First-principles data

We ran HSE06 on Sc on Hf's site next to a vacancy of O in HfO2 (space group Pca21) (in its lowest form at each charge) (remark: not checked against measurements) and found that its relaxation volume ΔV_rel of the 0 charge state is -0.7 Å^3.
We ran HSE06 on a Be_Ga-Ca_Ga pair in GaN (gallium nitride) (charge-state-specific ground-state geometry) (remark: not checked against measurements) and found that its relaxation volume ΔV_rel of the 0 charge state is 4.2 Å^3, its biaxial strain coefficient of the formation energy, (001) plane, tensile strain positive, charge state q = 0 is -82 meV/%, its lowest slope of formation energy vs. tensile strain among defect orientations, uniaxial stress along [100], charge 0 is -68 meV/% and its strain derivative of the defect formation energy for uniaxial stress along [100] (tensile strain positive), charge state 0, maximum over defect orientations is 46 meV/%.